Computed values

Formula  System  Method  Remark  Log10 of the uptake rate on Cu(111) over that on SiOCH (250 °C)  Log10 of the uptake rate on Cu(111) over that on SiOCH (350 °C)
bare Cu(111) versus methylated amorphous SiO2 (a model of SiOCH), with 2.8 Si-CH3 and 1.4 OH per nm²  initial uptake of bis(ethylcyclopentadienyl)ruthenium after the inhibitor tris(dimethylamino)(methyl)silane (100 Pa; a layer with a one-molecule gap in each cell wherever it stays, which leaves SiOCH with none), precursor at 10 Pa  transition-state theory on r2SCAN+rVV10 (no better than guessing on published processes)  this method missed its lab check on sticking probabilities; first steps on ideal surfaces, not a film's selectivity; one patch of a glass that a learned potential made; the slab may have a lower form; this approach missed its lab check on selectivity; uptake on Cu(111) may be too high; uptake on SiOCH may be too high  15.8  12.6